Calculated properties

According to PBE force theorem, Monte Carlo, H1 Ni8 (No. 225) (transition: Curie) has a Curie temperature by the force theorem of 295 K.